Calculated properties

- CaNdSc4O8 (P21/c, no. 14), (001)-oriented surface: DFT (r2SCAN) surface formation energy 1.22 J m-2
- Ca3Zn3Te2O12 garnet, (100)-oriented surface: DFT (r2SCAN) (remark: may be polar) surface formation energy 1.56 J m-2